Computed values

According to GGA-PBEsol, Si_N (q = 0) (next to 3 Si and 1 Zn) in ZnSiN₂ (zinc silicon nitride) [R3m] (28-atom supercell) has a computed widest band gap in the vicinity of the Fermi level of 1.281 eV and a computed E_gap (HOMO-LUMO) of 0.000 eV.

At the GGA-PBEsol level, a (010) surface slab of LaNiC₂ (lanthanum nickel dicarbide) (ca. 9 Å thick, in the ordered crystal's own setting, outermost C sites occupied by Si) shows a N(E) within ~0.2 eV of E_F of 0.600 states/eV per atom, a spin polarisation of the electronic states near the Fermi level of -2.24 % and a largest atomic spin magnetic moment of 0.073 μ_B.

According to PBE+SOC, Ti3Sn2Sb2 [C2/m] has a N(E) within ~0.2 eV of E_F of 0.843 states/eV per atom.

At the LDA level, P_C (site 4 of 4) in TiSi₃C₄ [P3m1] (1 out of 16) (remark: doubtful) shows a total spin moment per cell of 0.364 μ_B and a largest atomic spin magnetic moment of 0.056 μ_B.

At the r²SCAN level, InGa₂B₃N₃P₃ [P31m] shows a harmonic mean of the directional hole effective masses of 0.377 m_0, a VRH shear modulus G of 109.6 GPa, a modulus of elasticity (Hill average) of 267.6 GPa, a maximum phonon frequency at Γ (simulation cell) of 874.0 1/cm and an energy relative to the composition-weighted average of InBNP and GaBNP in their P3m1 forms of -4.957 meV/atom.

At the RPBE level, MnAu2Al [Fm-3m] shows a computed bandgap energy of 0.00 eV.

At the PBE+D3(BJ) level, a 2D slab of Pt₃Se₄S₂ [R3] (1L) shows an enthalpy of formation of -0.24 eV/atom.

At the PET-OMat-S (machine-learned potential) level, V_Cu (q = 0) in Ni₂CuAl₃ [Cmmm] (relative to the pure elements, supercell of 24 atoms) shows an E_form of 0.32 eV.

At the vdW-DF-cx level, a 2D slab of Pt₃Se₄Te₂ [P3m1] (1L) shows an enthalpy of formation of -0.23 eV/atom.

According to PET-MAD-S 1.6 (machine-learned potential), RhCuAl₂ [C2/m] has an atomic volume of 13.6 Å3/atom.

According to PBE+D3(BJ), HfTiS4 [P2/m] has an atomic volume of 19.9 Å3/atom.

At the PET-OMat-S (machine-learned potential) level, Ga₃Al₂NP₄ [R3m] shows a lowest ω_opt(Γ) (< 0 if imaginary) of 57.80 1/cm.